RbSn(CO3)F (space group Cm) by r2SCAN meta-GGA => formation energy from the elements -1.9 eV atom⁻¹
LiRaCl3 (space group R-3c) by PBEsol, of the electrons alone => n 1.860, linear birefringence 0.005
PdPtSe4 (space group C2/m) by r2SCAN+rVV10 => formation energy from the elements -0.4 eV atom⁻¹
LuRh3 (space group Pm-3m) by r2SCAN+rVV10, from the optical spectrum => intraband plasma energy ħω_p 5.93 eV
TaN (space group P6_3/mmc) by PBEsol, harmonic => minimum PBEsol ω_opt at Γ (< 0 if imaginary) 122 cm-1, ω_max(Γ) (PBEsol, no NAC) 674 cm-1, lowest phonon frequency at cell-doubling q-points (PBEsol, negative if imaginary) 99 cm-1, PBEsol minimum phonon frequency ω_min (negative if imaginary, otherwise set to 0) 0 cm-1, highest phonon frequency calculated with PBEsol 674 cm-1, ⟨ωph⟩ from PBEsol 369 cm-1
BaSbO3 (space group R-3), gap: HSE06, wavelength: 589, thickness: 500 by r2SCAN+rVV10 with independent particles and HSE06's gap => independent-particle electronic dielectric constant 5.58
ThIrTe (space group Imm2) by r2SCAN meta-GGA => crystallographic density Dx 12.96 g/cc, atomisation energy per atom 6.07 eV atom⁻¹, density of states at the Fermi energy 0.305 per eV per atom
LiZnP (space group F-43m) by HSE06 hybrid DFT => calculated VBM–CBM gap 1.9 eV; vs measured: band gap = 2.04 eV (half-Heusler)
TcBe2 (space group P6_3/mmc) by r2SCAN meta-GGA => volume 10 Å³/atom
CaNiBN (space group P4/nmm) by DFT (PBEsol) => smallest principal value of the phonon-limited resistivity tensor at room temperature 31.07 uOhm cm, ratio of the largest to the smallest principal resistivity 4.27, phonon contribution to the electrical resistivity at 77 K (Ziman formula) 2.73 uOhm cm, temperature coefficient of the phonon-limited resistivity at room temperature 0.477 % per K, Drude scattering time τ at room temperature 21.1 fs, Drude plasma frequency ωp from PBEsol 2.36 eV
LuRhH3 (space group Pm-3m) by r2SCAN meta-GGA => net magnetic moment μ 0.0 Bohr magnetons per atom
Li5Cd2Bi5 (space group P4mm) by r2SCAN+rVV10 => crystallographic density Dx 7.73 g/cc, ΔE vs. competing phases 73 meV per atom, atomisation energy per atom 2.25 eV atom⁻¹, density of states at the Fermi energy 0.31 per eV per atom
SbTeI (space group Pnma) by r2SCAN+rVV10 => minimum optical phonon frequency at q = 0 21 cm-1, maximum phonon frequency ω_max at Γ (with NAC) 177 cm-1, mean polar phonon frequency 49 cm-1
TiTa4C5 (space group I4/m) by PET-OMAD, Reuss's bound at 300 K, on a structure that the potential relaxed and DFT didn't => KR (300 K, MLIP) 285.1 GPa
LiI3 (space group P4_2/m) by r2SCAN+D4 => minimum energy spacing between the highest and second-highest valence bands near the band edge 0.37 eV, lowest hole effective mass in any crystal direction 0.93 m_e, hole effective mass in the heaviest direction 2.20 m_e, vertical energy spacing from the valence band edge to the next band below 0.76 eV, limited density-of-states mass mde for electrons 2.68 m_e
LaZn2In2 (space group I4/mmm) by r2SCAN meta-GGA => net magnetic moment μ 0.0 Bohr magnetons per atom